## PbFe₂P₄O₁₄ (#2), neutral lead-on-iron antisite (site 2 of 2), 42-atom host supercell
MGGAC results
remark: not the ground state
total magnetic moment per cell: 16 Bohr magnetons
largest local magnetic moment (spin contribution): 4.304 Bohr magnetons